DFT results

Q: What does r2SCAN+SOC + a Boltzmann size-effect model give for cubic Al3Zr (monocrystalline, zero surface specularity, mean over crystallographic orientations) (remark: not checked against measurements; its bulk resistivity comes from a calculation that missed its lab check)?
A: The electrical resistivity as a 5 nm thin film at 295 K is 19.0 μΩ·cm, the electrical resistivity as a 10 nm thin film at 295 K is 14.5 μΩ·cm, the electrical resistivity as a 20 nm thin film at 295 K is 12.1 μΩ·cm and the electrical resistivity as a 50 nm thin film at 295 K is 10.7 μΩ·cm.

Task: estimate the harmonic transition-state theory on rev-vdW-DF2 result for the reaction CHCHCCH* → CHCHCC* + H* on Co/Si-terminated CoSi2(110) (remark: this method missed its lab check on barriers).
Answer: log10(k1/s⁻¹), forward step, T = 200 °C -3.3, log10(k1/s⁻¹), forward step, T = 300 °C -0.3, log10(k1/s⁻¹), forward step, T = 400 °C 1.8 and log10 kb (s⁻¹ per site, unit coverages) at 300 °C 6.8

Q: What does r2SCAN+rVV10 give for HfO2:Ce (12.5 cat%) in the monoclinic P21/c phase (εxx = εyy = +2% referred to the polar phase's (001) plane, this phase's own lowest-energy orientation, one SQS realization, Hf28Ce4O64)?
A: The Q_Bader(Ce), mean is 2.41 e, the Q_Bader(Hf), mean is 2.72 e and the Q_Bader(O), mean is -1.34 e.

Q: What does PBEsol at r2SCAN's lattice give for the fluorine-vacancy pair (F_O–V_O) in sinoite (N2OSi2) (charge +1, C1 but nearly Cs symmetry, atom: the defect's F, with 2 Si as neighbours)?
A: The largest wavenumber from the one-atom partial Hessian (rest of the lattice frozen) is 456 cm⁻¹.

Task: estimate the rev-vdW-DF2 result for a substitutional platinum impurity on a host site 4.6 Å below the stepped (211) face of iridium (remark: this method missed its lab check on pure metals).
Answer: E_sub (Pt replacing Ir, solid Pt and Ir as references) 0.26 eV

Task: estimate the r2SCAN ΔSCF on r2SCAN+rVV10 geometries result for a Cl atom (in ClMoO2; bonded to Mo; accepting 2 H bonds from N) of the adsorbed product of the step N-H* + MoO2Cl2 → N-MoO2Cl* + HCl on TiN(111) with a complete NH monolayer at the would-be N positions (at a coverage of 1.08/nm²) (remark: its lab check passed, but had no case like this; an idealized termination; the product may have lower forms).
Answer: Fermi-referenced Cl 2p3/2 XPS binding energy calibrated to a single measured peak 199.57 eV

Task: estimate the ωB97M-V/SMD//B3LYP-D4 result for the second intermediate in the aqueous cleavage of the Si-N bond of Si(NH2)2(OH)-NH2 (a cluster model of silicon nitride) by F⁻ (3 further explicit waters, etchant at 1 mol/L, associative path; at this point: adduct).
Answer: Wiberg index of the scissile Si–N bond to the leaving group 0.38, q_IAO(central Si) 1.80 e, IAO-derived partial atomic charge on the N being displaced -0.78 e and WBI of the newly formed Si–F bond 0.48

Task: estimate the PBEsol result for β-SiZr (geometry optimized at the r²SCAN level, axis convention c < a < b).
Answer: Sharvin conductance per unit area through the (001) plane 0.351 ×10¹⁵ S/m², Sharvin conductance per unit area through the (100) plane 0.310 ×10¹⁵ S/m², Sharvin conductance per unit area through the (010) plane 0.307 ×10¹⁵ S/m², Sharvin conductance per unit area through the (110) plane 0.316 ×10¹⁵ S/m², Sharvin conductance per unit area through the (101) plane 0.307 ×10¹⁵ S/m² and Sharvin conductance per unit area through the (011) plane 0.354 ×10¹⁵ S/m²

Q: What does PBE0-D3(BJ)/SMD//B3LYP-D4 give for the aqueous oxidation of the Si-H bond of Si(OSiH3)3-H (a cluster model of silicon's native oxide) by peracetic acid (explicit solvation by 3 extra waters, 1 molar etchant, oxidation in more than one elementary step) (remark: this method missed its lab check)?
A: The largest free energy barrier at 25 °C measured from the reactants or any preceding minimum is 96.0 kJ/mol and the log10 of the reaction rate per bond in 1/s from the Eyring equation at 25 °C with 1 M etchant is -4.0.

Task: estimate the rev-vdW-DF2//r2SCAN+rVV10 result for ZrCp(NMe2)3 adsorbed on Si(110), with one H on each top Si atom (coverage 0.80 per nm², intact) (remark: not checked against measurements).
Answer: adsorption energy, defined as E(adsorbate/surface) − E(surface) − E(free adsorbate) -0.59 eV

Q: What does r2SCAN give for an In atom (bonded to 5 O; 2.93 Å from the defect) at interstitial H (charge -1; as a hydroxyl; nearest metals Zn at 2.3 Å, Zn at 2.5 Å, In at 2.7 Å, In at 2.9 Å and In at 2.9 Å) in non-crystalline In-Zn oxide of metal composition In:Zn = 2:1 (remark: not checked against measurements; a learned potential made the glass; it may ionize in a larger cell; metals trap two of the electrons, and in HSE06 such forms are almost never as stable as charge +1; includes a lasting rearrangement of the glass; without the cell's charged background, about 0.2 eV higher per unit of positive charge; with the core hole its sign may differ)?
A: The initial-state ΔBE(In 1s) vs. the In mean in the defect-free film is -0.33 eV and the In 1s binding energy shift in the initial-state approximation, relative to the same atom without the defect is 0.18 eV.

Q: What does r2SCAN give for a Zn atom (bonded to 3 O; to 4 O without the defect; 2.28 Å from the defect) at an O vacancy holding one H (charge -1; as H on metal; the missing O was bonded to 1 In and 3 Zn; nearest metals In at 1.9 Å, Zn at 1.9 Å, Zn at 2.3 Å, Zn at 2.4 Å and Zn at 3.6 Å) in non-crystalline In-Zn oxide of metal composition In:Zn = 1:2 (remark: such values missed their lab check; a learned potential made the glass; it may ionize in a larger cell; metals trap two of the electrons, and in HSE06 such forms are almost never as stable as charge +1)?
A: The electric quadrupole interaction constant C_Q(⁶⁷Zn) is 22.5 MHz and the EFG asymmetry parameter η is 0.86.